NaEuO2 (R-3m)
functional: r2SCAN+rVV10
theoretical band gap: 0.24 eV

C₂H₃N₂Cl₂ (#2)
functional: r2SCAN+D4
theoretical band gap: 1.80 eV

KBS₂O₈ (#5)
functional: DFT-HSE06
theoretical band gap: 7.88 eV

Tl₃Mg₂F₇ (#139)
functional: G0W0 with spin-orbit coupling
theoretical band gap: 6.03 eV